{"formula": "solid Ru(C17H29)(CO)2H (C17H29 has SMILES CC(C)c1c[c-](C(C)C)c(C(C)C)c1C(C)C)", "case": "ordered model of a disordered molecular solid, C2/c symmetry, primitive-cell Z = 4", "xc": "rev-vdW-DF2", "average ruthenium–carbon bond length [Å]": 2.162, "intermolecular d_min(O···H) [Å]": 2.51, "nearest H–H distance between neighbouring molecules [Å]": 2.23, "intermolecular d_min(C···H) [Å]": 2.91}